First-principles data

compound	system	theory	remark	indium-115 quadrupolar coupling C_Q [MHz]
amorphous InGaZnO4 of low density (4.75 g/cm³)	In atom (bonded to 6 O; 2.97 Å from the defect) at interstitial H (charge +1; as a hydroxyl; nearest metals Zn at 2.4 Å, Ga at 2.5 Å, Ga at 2.6 Å, In at 2.8 Å and In at 3.0 Å)	HSE06 on r²SCAN geometries	such values missed their lab check, which had only other elements; a learned potential made the glass; includes a lasting rearrangement of the glass; the sign means little, as η is near 1	254